Computed values

- ferroelectric orthorhombic HfO2, Y–La complex (YHf–LaHf), charge -1, spin 1/2, about C1 symmetry, nucleus: Hf with 7 O at 2.04 to 2.25 Å, 4.07 Å from the atom with the most spin: r²SCAN on HSE06 geometries (remark: this charge is never the stable one; the electron may be partly the host's own; the isotropic part lacks core polarization) ¹⁷⁷Hf Fermi contact hyperfine interaction 12.5 MHz, ¹⁷⁷Hf dipolar HFC A_dip (A∥ = A_iso + 2A_dip) 4.72 MHz
- bare W(110) slab, one impact of a neutral 50 eV Ar atom, incident at 75° from the normal, on a line that passes 1.79 Å from W at the top and 1.24 Å from W at the top, slab at 0 K, depths below the host's highest atom, negative above it: r²SCAN molecular dynamics (remark: one trajectory, not a mean) rise in potential energy 207.4 fs into the simulation 0.22 eV
- bare rutile SnO2(110), recoil ejection of O from the surface, kick 50° from the outward normal at a random open azimuth to the O atom, which has 2 O-Sn bonds to the surface and is outermost, 1.29 nm² cell at 0 K, one trajectory after a recoil of 7.515 eV: r²SCAN molecular dynamics restoring force on the oxygen atom at t = 9.06 fs 2.87 eV/Å, restoring force on the oxygen atom at t = 20.76 fs 1.71 eV/Å, restoring force on the oxygen atom at t = 39.56 fs 0.42 eV/Å, restoring force on the oxygen atom at t = 63.69 fs 0.20 eV/Å, restoring force on the oxygen atom at t = 93.25 fs 0.09 eV/Å
- hydroxylated α-cristobalite SiO2(101) with 4.9 single silanols per nm², reaction O-ZnMe* + O3 → O-Zn(OOOMe)* (oxidant's insertion; following O-H* + ZnMe2 → O-ZnMe* + CH4; the grafted Zn is bonded to one O of the surface), 1.63 nm² cell: ωB97M-V//r²SCAN+rVV10 (remark: not checked against measurements; a spin crossing wasn't calculated; one determinant describes ozone poorly) ΔETS with reactants at infinite separation as reference -0.50 eV, backward reaction barrier 2.45 eV
- B1 PbS, Ag in an interstitial position (Ag_i): r²SCAN+rVV10 with HSE06 band edges + a hydrogenic model with r²SCAN's band mass (remark: a lower state may be missing; spin-orbit coupling matters here, and is left out; less sure for a partly filled d or f shell; this method missed its lab check) (1+/0) defect level above the top of the valence band 0.80 eV, (1+/0) defect level below the bottom of the conduction band 0.00 eV
- Mn diffusion along the Σ13 (431)[-111] symmetric tilt grain boundary in fcc Cu: DFT-PBEsol (remark: the same calculation in r2SCAN missed its lab check) activation enthalpy of diffusion in the [-111] direction, including any defect formation enthalpy 1.62 eV, activation enthalpy of diffusion in the [2-57] direction, including any defect formation enthalpy 1.62 eV
- cubic Ru (Fm-3m, no. 225), under a constant hydrostatic pressure of 4 GPa, in shear on (111) along [11-2], other stresses relaxed, stress and strain counted from the hydrostatic state: DFT-r2SCAN (remark: past the first instability in r2SCAN) shortest Ru–Ru bond length at peak stress among bonds present in the unstrained crystal 2.61 Å, length of the longest original Ru–Ru bond at the stress maximum 2.96 Å
- Al2MgO4 spinel (Fd-3m, no. 227), Mn in an interstitial position (Mn_i): DFT-r2SCAN r_min(Mn–O), charge state q = +4 1.91 Å, r_min(Mn–O), charge state q = +3 1.90 Å, r_min(Mn–O), charge state q = +2 1.89 Å, r_min(Mn–O), charge state q = +1 1.91 Å, r_min(Mn–O), charge state q = 0 1.79 Å